Computed values

When Sr₂Ge₄TeO₁₂ in P4/nbm is calculated with DFT (r2SCAN), the ΔEf is -1.96 eV atom⁻¹. In the lab, BaO (Fm-3m) shows a smallest direct gap of 3.98 eV (NaCl type, single crystal, 2 K, direct gap at X point) and a band gap of 4.2 eV (single crystal). We ran hybrid DFT (HSE06) on B1 BaO and found that its calculated direct gap Eg^dir is 3.27 eV and its calculated band gap with SOC is 3.23 eV. When KSr₂Ti₃ON₅ in P4/nmm is calculated with DFT (r2SCAN), the modulus of rigidity is 47 GPa and the elastic modulus (E) is 124 GPa. We ran DFT (r2SCAN) on Be₂Sn₃Se₃S₃Br₄ in P2/m and found that its net magnetic moment μ is 0.00 Bohr magnetons per atom. When a neutral vacant gallium site (VGa) in ScRh₂Ga in Fm-3m is calculated with DFT (r2SCAN), the total magnetic moment change ΔM upon vacancy formation is 0.00 μB. We ran r2SCAN+rVV10 on the (101) facet of AgI in P4/nmm (remark: perhaps lowered by a distortion) and found that its surface energy per unit area is 0.26 J m-2. When Ba₈Ta₇O₂₄ in P-3m1 is calculated with DFT (r2SCAN), the mass density is 8.29 g/cc, the formation energy with respect to competing phases is 13 meV/atom, the cohesive energy per atom is 6.85 eV atom⁻¹ and the total DOS at the Fermi energy is 0.11 per eV per atom. When Mn5Ge4O18 in C2/m is calculated with DFT (r2SCAN), the modulus of rigidity is 50 GPa and the elastic modulus (E) is 133 GPa.